DFT results

When KPmTe4 in P4/nbm, tetragonal is calculated with r2SCAN+rVV10, the hole effective mass in the ab plane is 0.26 m_e and the c-axis hole effective mass is 16 m_e.
When SrP8N14 in Cmcm, orthorhombic is calculated with DFT (r2SCAN), the linear pressure coefficient of Eg is 18.2 meV/GPa, the theoretical change in band gap per unit volumetric strain is -2.40 eV, the theoretical rate of change of the minimum vertical gap with the natural logarithm of volume is -2.40 eV and the bulk modulus under hydrostatic loading is 132 GPa.